Simulation summary

alpha-quartz SiO₂, (0001) facet, 7.3-Å-thick slab by DFT-LDA -> E_vac − E_VBM 8.5 eV [measured: SiO2 (amorphous): ionisation energy = 9.4 eV]
zinc-blende GaN [F-43m], (110) surface, 9.5 Å film by WC+SOC -> E_vac − E_VBM 5.9 eV [measured: GaN (P63mc): ionisation energy = 7.5 eV (p-type; sum of electron affinity and band gap)]
rock-salt YN, (1 1 0) facet, 10.3-Å-thick slab by DFT (PBE) -> E_vac − E_VBM 2.9 eV
ordered AlAs₀.₅Sb₀.₅ [R3m], (112̄0) facet, 6.3-Å-thick slab by SCAN -> E_vac − E_VBM 5.3 eV
Mo₃Se₅S, nanosheet by PW91 (remark: doubtful) -> E_vac − E_VBM 5.7 eV
BN [Fmm2], sheet, 2 layers by DFT (PBE) -> E_vac − E_VBM 5.8 eV
delafossite LaCuO₂, (112̄0) facet, 9.6-Å-thick slab by DFT (PBE) -> E_vac − E_VBM 3.4 eV
BiSeI [Pnma], (0 1 0) facet, 8.4-Å-thick slab by HSE06 hybrid DFT -> E_vac − E_VBM 6.3 eV [measured: BiSeI (Pnma): ionisation energy = 6.3 eV (approximate, BiOI contamination on sample surface)]
Pt2SSe3 [Pm], sheet, 2 layers by optB88-vdW (remark: doubtful) -> E_vac − E_VBM 5.1 eV
cubic AlP, (1 1 0) facet, 7.8-Å-thick slab by r2SCAN meta-GGA -> E_vac − E_VBM 6.1 eV
AgHF₂ [R3̄m], (112̄0) facet, 3.7-Å-thick slab by HSE03 -> E_vac − E_VBM 7.6 eV
Ga3PAs2 [Imm2], (010) surface, 11.8 Å film by r2SCAN meta-GGA -> E_vac − E_VBM 5.2 eV